Within PBEsol ΔSCF on r2SCAN+rVV10 geometries, a surface Al atom (bonded to F and 3 N; 1.7 Å below the adsorbate-free surface's top heavy atom) beside reacted SiH2Cl2 (split into ClH2Si (on Al and F) and Cl (on Al)) on F/AlN(0001) at θ = 0.75 F per surface Al (1.00 nm⁻² coverage) (remark: its lab check passed, but had no case like this; the slab has an unscreened polarization field; the slab's own field lowers the top's lines by roughly 0.55 eV against the substrate's; other products may be lower) is found to have an Al 2p3/2 chemical shift referenced to the substrate's own Al 2p3/2 line of -0.32 eV.